[DFT-PBEsol] scandium indium nitride ScInN2 in P3m1, no. 156, (0001)-plane biaxial strain: -1.5%: average volume per atom = 14.6 A^3/atom
[vdW-DF-C09] Ge5C3 in P-43m: average volume per atom = 14.7 A^3/atom